beta-gallia [C2/m], vacancy–Sn complex (VGa–SnGa), charge 0, spin 1, on the Ga site with 4 O at a mean 1.84 Å and the Ga site with 4 O at a mean 1.84 Å, about C2h symmetry | DD-PBE0 on HSE06 geometries | total net spin on gallium atoms -0.03 electrons | total net spin on oxygen atoms 2.03 electrons | total net spin on tin atoms 0.00 electrons
wurtzite aluminium nitride [P6_3mc], Zr–Be complex (ZrAl–BeAl), charge 0, atom: Be with 4 N at 1.78 to 1.92 Å, part of the defect | HSE06 ΔSCF on r2SCAN geometries (remark: such values missed their lab check, which had only other elements) | Be 1s XPS chemical shift vs. Be on the Al site (q = -1) 0.64 eV
uncovered (110) face of molybdenum, C atom (bonded to 3 H and C, and to Mo of the surface) of intact adsorbed Ta(NtBu)(NEt2)3, 0.65 nm⁻² coverage | RPBE ΔSCF on r2SCAN+rVV10 geometries (remark: not checked against measurements) | core-level C 1s binding-energy shift (relative to C bonded to 3 H and C in gaseous Ta(NtBu)(NEt2)3, a mean over 6 such atoms, after adding the adsorbate-free surface's work function) -0.97 eV
InF3(01-12), reaction In* + F* + CF3COOH(g) → In(CF3COO)* + HF(g) at a top In atom (originally bonded to 6 F), 1.17 nm² cell | ωB97M-V//r2SCAN+rVV10 (remark: not checked against measurements) | ΔE_rxn for the ligand-uptake step -0.69 eV
CHCCH(CH)O(a) → CHCHO(a) + CHC(a) on the iridium (100) surface | optB88-vdW//rev-vdW-DF2 (remark: not checked against measurements) | ΔrE for separately adsorbed species -0.74 eV
the reaction IrF6* → IrF5* + F* on Al/Ir-terminated IrAl(110) precovered with 3.9 Al per nm², 1.02 nm² cell | r2SCAN+rVV10//rev-vdW-DF2 (remark: the same calculation in rev-vdW-DF2 missed its lab check on clean surfaces' barriers; an adsorbed state may be short-lived; it may split as it lands; only an estimate, as no saddle converged) | activation energy (Ea) relative to the adsorbed reactant state 0.03 eV
AlH2(N(CH3)3)(a) → AlH(N(CH3)3)(a) + H(a) on NiAl (100) with Al termination | rev-vdW-DF2 | dTS(Al-H), breaking bond 2.92 Å | abs(ν_imag) at the TS, rigid slab 462 cm⁻¹ | net Bader charge of the adsorbate at the transition state -1.12 e | ZPE difference between transition state and initial state -0.06 eV
zinc-blende GaP [F-43m], Si on Ga's site next to Zn on Ga's site, charge 0, atom: Zn with 4 P at 2.34 to 2.39 Å, part of the defect | r2SCAN meta-GGA | net Bader charge on Zn in the ground state 0.63 e
H3O⁺-assisted Ga–P bond oxidation by H2O2 in aqueous solution for the Ga(OH)2(H2O)-PH2 cluster model of GaP, 3 additional explicit water molecules, 1 M preassociated etchant, stepwise oxidation | LC-ωPBE-D3(BJ)/SMD//B3LYP-D4 (remark: this method missed its lab check; the metal has fewer neighbors than in many solids, so may react far more easily than its film; the metal may hold too few waters; ωB97M-V's barriers on metals are below measured ones) | log10 of the pseudo-first-order Eyring rate constant per bond in s⁻¹ at 25 °C and 1 mol/L preassociated etchant -7.7
OH on PF3/Rh(111) at a precoverage of 3.0 PF3/nm², surface cell area 1.01 nm² | rev-vdW-DF2 (remark: this method missed its lab check on clean surfaces) | formation energy (reference species: H2O(g), H2(g)) -0.02 eV | change in adsorption energy relative to the clean surface (positive = weaker binding) 0.00 eV
amorphous Al2O3 surface with OH at an areal density of 7.2 nm⁻², surface O atom (bonded to H and 2 Al, and to Hf of the adsorbate; donating an H bond to O; 1.3 Å below the adsorbate-free surface's top heavy atom) beside intact adsorbed Hf(OiPr)4, 0.45 nm⁻² coverage | HSE06 ΔSCF on r2SCAN+rVV10 geometries (remark: its lab check passed, but had no case like this; one small patch, and a learned potential made the glass; the surface is metastable, as it has a lower form) | O 1s binding energy (referenced to the vacuum level of the adsorbate-free surface, calibrated to one measured line) 537.11 eV | O 1s binding energy shift relative to the substrate peak 1.12 eV
GaP (F-43m) with Se on 3.12% of the P sites (7.7×10²⁰ cm⁻³), periodic array of neutral dopants, at the undoped r2SCAN lattice, no spin-orbit coupling | r2SCAN meta-GGA (remark: not checked against measurements; the sampled k-points may miss some valleys) | EF relative to the CB edge (undoped host, equal number of excess electrons, jellium countercharge) 0.216 eV
amorphous In-Ga-O with In:Ga = 1:5, O atom (bonded to 1 In and 2 Ga; 3.17 Å from the defect) at interstitial H (charge +1; as a hydroxyl; nearest metals Ga at 2.4 Å, Ga at 2.5 Å, Ga at 2.6 Å, In at 2.8 Å and Ga at 2.8 Å) | LAK on r2SCAN geometries (remark: such values missed their lab check; a learned potential made the glass) | ¹⁷O quadrupole coupling C_Q (eQV_zz/h) 4.78 MHz
atomic hydrogen adsorbed on the Si-terminated (111) surface of NiSi2 with 13.0 preadsorbed nickel atoms per nm², surface cell area 1.15 nm² | rev-vdW-DF2 | minimum bond length from adsorbed-species hydrogen to surface nickel 1.65 Å
one additional F atom incorporated in an amorphous WN matrix, avg. over cells, w/o ZPE | PBEsol on rescaled r2SCAN geometries (remark: not checked against measurements; a cell of the glass isn't fully settled; the settled glass's own saddles weren't calculated, which makes the barrier unsure; a most stable site has a host atom moved to another place, and a lower one may have been missed; for H in metallic glasses such barriers are mostly above the measured ones; a learned potential made the glass) | Ea for diffusion 2.74 eV
uncovered (110) face of copper, surface Cu atom (bonded to 7 Cu, and to Cl and Mo of the adsorbate; level with the adsorbate-free surface's top heavy atom) beside the adsorbed product of the step MoO2Cl2 → MoO2Cl* + Cl*, 0.93 nm⁻² coverage | PBEsol ΔSCF on r2SCAN+rVV10 geometries (remark: its lab check passed, but had no case like this; not fully relaxed in its magnetic state; the product may have lower forms) | BE(Cu 2p3/2) relative to the Fermi edge with single-line experimental calibration 932.75 eV | Cu 2p3/2 binding energy shift relative to the substrate peak -0.06 eV